Formula  Symmetry  System  Method  Remark  Result
Ni3Co4Pt3  P3m1  -  MACE-MPA-0 (machine-learned potential)  -  elastic constant C44 76.96 GPa; Poisson's ratio (Hill average) 0.310; longitudinal speed of sound in a polycrystal 5.124 km/s; transverse speed of sound in a polycrystal 2.690 km/s; elastic Debye temperature 383.3 K
tetragonal BaAuZn2Ge  No. 107  -  MACE-MPA-0 (machine-learned potential)  -  elastic constant C44 31.90 GPa; Poisson's ratio (Hill average) 0.327; longitudinal speed of sound in a polycrystal 3.360 km/s; transverse speed of sound in a polycrystal 1.704 km/s; elastic Debye temperature 201.0 K
rhombohedral Pt3CuAl3  No. 160  -  SevenNet-0 (machine-learned potential)  -  elastic constant C44 31.16 GPa; Poisson's ratio (Hill average) 0.400; longitudinal speed of sound in a polycrystal 4.458 km/s; transverse speed of sound in a polycrystal 1.821 km/s; elastic Debye temperature 247.2 K
rhombohedral MgAl2GeO6  No. 148  -  MACE-MPA-0 (machine-learned potential)  -  elastic constant C44 46.25 GPa; Poisson's ratio (Hill average) 0.246; longitudinal speed of sound in a polycrystal 7.964 km/s; transverse speed of sound in a polycrystal 4.624 km/s; elastic Debye temperature 701.5 K
rhombohedral GdTlSe2  No. 166  -  PBEsol  -  elastic constant C44 30.02 GPa; largest spin moment on one atom 6.770 μB; Poisson's ratio (Hill average) 0.263; longitudinal speed of sound in a polycrystal 3.163 km/s; transverse speed of sound in a polycrystal 1.794 km/s; elastic Debye temperature 194.9 K
cubic RhCo3N  No. 221  -  r²SCAN  -  elastic constant C44 101.4 GPa; largest spin moment on one atom 1.835 μB; Poisson's ratio (Hill average) 0.308; longitudinal speed of sound in a polycrystal 6.509 km/s; transverse speed of sound in a polycrystal 3.427 km/s; elastic Debye temperature 518.0 K
Mg2Lu2Pt3  R-3m  -  PET-OMat-S (machine-learned potential)  -  elastic constant C44 31.20 GPa; Poisson's ratio (Hill average) 0.344; longitudinal speed of sound in a polycrystal 3.446 km/s; transverse speed of sound in a polycrystal 1.681 km/s; elastic Debye temperature 206.2 K
rhombohedral KFeF6  No. 148  -  PBEsol  -  elastic constant C44 6.97 GPa; largest spin moment on one atom 2.299 μB; Poisson's ratio (Hill average) 0.274; longitudinal speed of sound in a polycrystal 2.980 km/s; transverse speed of sound in a polycrystal 1.662 km/s; elastic Debye temperature 229.4 K
tetragonal Ir4Rh4Zn4Al3Ga  No. 111  -  PET-OMAD-S (machine-learned potential)  -  elastic constant C44 116.8 GPa; Poisson's ratio (Hill average) 0.296; longitudinal speed of sound in a polycrystal 5.206 km/s; transverse speed of sound in a polycrystal 2.801 km/s; elastic Debye temperature 393.5 K
Fr2NaLiS2  P-4m2  -  PET-MAD-S 1.6 (machine-learned potential)  -  elastic constant C44 10.22 GPa; Poisson's ratio (Hill average) 0.251; longitudinal speed of sound in a polycrystal 1.987 km/s; transverse speed of sound in a polycrystal 1.146 km/s; elastic Debye temperature 122.0 K
AgAl3As2Se2  P-4m2  -  PET-OMat-S (machine-learned potential)  -  elastic constant C44 31.58 GPa; Poisson's ratio (Hill average) 0.297; longitudinal speed of sound in a polycrystal 4.708 km/s; transverse speed of sound in a polycrystal 2.531 km/s; elastic Debye temperature 289.8 K
trigonal BiGaSeO6  No. 149  constrained to the BiGaTeO6 lattice  HSE06  -  elastic constant C44 57.49 GPa; Poisson's ratio (Hill average) 0.289; longitudinal speed of sound in a polycrystal 5.435 km/s; transverse speed of sound in a polycrystal 2.960 km/s; elastic Debye temperature 420.0 K
BaTiS3  P4mm  -  SOGGA  doubtful  elastic constant C44 39.77 GPa; Poisson's ratio (Hill average) 0.280; longitudinal speed of sound in a polycrystal 5.653 km/s; transverse speed of sound in a polycrystal 3.127 km/s; elastic Debye temperature 374.5 K
Co3Ni2  R-3m  -  EAM (force field)  -  elastic constant C44 59.70 GPa; Poisson's ratio (Hill average) 0.326; longitudinal speed of sound in a polycrystal 5.542 km/s; transverse speed of sound in a polycrystal 2.816 km/s; elastic Debye temperature 421.7 K
rhombohedral Cd4BeS5  No. 160  -  PET-MAD-S 1.6 (machine-learned potential)  -  elastic constant C44 15.67 GPa; Poisson's ratio (Hill average) 0.392; longitudinal speed of sound in a polycrystal 4.283 km/s; transverse speed of sound in a polycrystal 1.805 km/s; elastic Debye temperature 213.4 K
tetragonal In2GaBAs4  No. 121  -  PET-OMAD-S (machine-learned potential)  -  elastic constant C44 44.27 GPa; Poisson's ratio (Hill average) 0.285; Vickers hardness (empirical estimate) 5.131 GPa; longitudinal speed of sound in a polycrystal 4.492 km/s; transverse speed of sound in a polycrystal 2.463 km/s; elastic Debye temperature 289.2 K
AgPdSn  F-43m  -  PBEsol  -  elastic constant C44 8.68 GPa; Poisson's ratio (Hill average) 0.460; longitudinal speed of sound in a polycrystal 3.590 km/s; transverse speed of sound in a polycrystal 0.977 km/s; elastic Debye temperature 122.1 K
rhombohedral MnAl2GeO6  No. 146  -  PBEsol  -  elastic constant C44 88.54 GPa; largest spin moment on one atom 4.127 μB; Poisson's ratio (Hill average) 0.289; longitudinal speed of sound in a polycrystal 8.423 km/s; transverse speed of sound in a polycrystal 4.588 km/s; elastic Debye temperature 723.0 K
HfFeAs  P-62m  -  r²SCAN  not the ground state; doubtful  elastic constant C44 120.1 GPa; Poisson's ratio (Hill average) 0.275; longitudinal speed of sound in a polycrystal 5.031 km/s; transverse speed of sound in a polycrystal 2.802 km/s; elastic Debye temperature 374.8 K
trigonal Li2ReBr6  No. 162  -  rVV10  not the ground state  elastic constant C44 3.98 GPa; largest spin moment on one atom 2.116 μB; Poisson's ratio (Hill average) 0.290
BaAg2PbSi  I4mm  -  PET-OMat-S (machine-learned potential)  -  elastic constant C44 27.33 GPa; Poisson's ratio (Hill average) 0.306; longitudinal speed of sound in a polycrystal 3.215 km/s; transverse speed of sound in a polycrystal 1.698 km/s; elastic Debye temperature 191.2 K
tetragonal Mn2FePb  No. 123  -  MACE-MPA-0 (machine-learned potential)  doubtful: it relaxed to a cell whose proportions differ from the given one's by over 8%  elastic constant C44 54.13 GPa; Poisson's ratio (Hill average) 0.275; longitudinal speed of sound in a polycrystal 3.748 km/s; transverse speed of sound in a polycrystal 2.088 km/s; elastic Debye temperature 276.4 K
tetragonal Ni2AgCu3  No. 123  -  PET-OMat-S (machine-learned potential)  -  elastic constant C44 81.23 GPa; Poisson's ratio (Hill average) 0.358; longitudinal speed of sound in a polycrystal 4.728 km/s; transverse speed of sound in a polycrystal 2.220 km/s; elastic Debye temperature 321.5 K
Zr2MoC2  P4/mbm  -  PET-OMAD-S (machine-learned potential)  -  elastic constant C44 128.9 GPa; Poisson's ratio (Hill average) 0.244; longitudinal speed of sound in a polycrystal 7.162 km/s; transverse speed of sound in a polycrystal 4.168 km/s; elastic Debye temperature 591.7 K